revTPSS run on (010) Al₃As₂Sb surface (Imm2, no. 44), thickness t = 18.6 Å (remark: doubtful: it includes the strain energy of another functional's geometry) finished: surface energy γ = 0.75 J/m2
DFT-PBEsol run on (100) ThGaSi surface (I-4m2, no. 119), thickness t = 6.2 Å finished: surface energy γ = 1.38 J/m2
DFT-PBEsol run on Ga5P2As3 (Imm2), (100) surface, 3.9 Å film finished: surface energy γ = 0.61 J/m2
EAM (force field) run on (110) TiAgAl₂ surface (P4/mmm, no. 123), thickness t = 8.1 Å finished: surface energy γ = 1.05 J/m2
RPBE run on (10-10) MgS surface (P6₃mc, no. 186), thickness t = 6.9 Å (remark: doubtful: it includes the strain energy of another functional's geometry) finished: surface energy γ = 0.58 J/m2
DFT-PBEsol run on (11-20) Mg₃ZnS₄ surface (P-6m2, no. 187), thickness t = 8.4 Å finished: surface energy γ = 0.52 J/m2
RPBE run on Sc4AlInN6 (Cmmm), (010) surface, 20.2 Å film (remark: doubtful: it includes the strain energy of another functional's geometry) finished: surface energy γ = 0.74 J/m2
DFT-PBEsol run on sinoite (Si₂N₂O), (010)-oriented surface, thickness t = 5.5 Å (remark: doubtful: it includes the strain energy of another functional's geometry) finished: surface energy γ = 2.18 J/m2
PET-OMat-S (machine-learned potential) run on (010) CoFe surface (Cmmm, no. 65), thickness t = 4.0 Å finished: surface energy γ = 2.28 J/m2
PW91 run on (11-20) AuZn surface (P6₃/mmc, no. 194), thickness t = 8.1 Å (remark: doubtful: it includes the strain energy of another functional's geometry) finished: surface energy γ = 0.60 J/m2
PET-OMAD-S (machine-learned potential) run on (11-20) Zn₂SSe surface (P3m1, no. 156), thickness t = 5.9 Å finished: surface energy γ = 0.41 J/m2
DFT (LDA) run on (001) WMo₂ surface (I4/mmm, no. 139), thickness t = 18.8 Å (remark: doubtful: it includes the strain energy of another functional's geometry) finished: surface energy γ = 3.69 J/m2
LAK run on (001) rock-salt LiCl surface, thickness t = 12.8 Å (remark: doubtful: it includes the strain energy of another functional's geometry) finished: surface energy γ = 0.22 J/m2
DFT-PBEsol run on (11-20) wurtzite BP surface, thickness t = 4.8 Å (remark: doubtful: it includes the strain energy of another functional's geometry) finished: surface energy γ = 1.94 J/m2
MACE-MPA-0 (machine-learned potential) run on (100) GeSc₂SeTe₃ surface (Imm2, no. 44), thickness t = 8.6 Å finished: surface energy γ = 0.19 J/m2
DFT-PBEsol run on (100) Hf₅ZrN₆ surface (C2/m, no. 12), thickness t = 4.8 Å (remark: doubtful: it includes the strain energy of another functional's geometry) finished: surface energy γ = 3.31 J/m2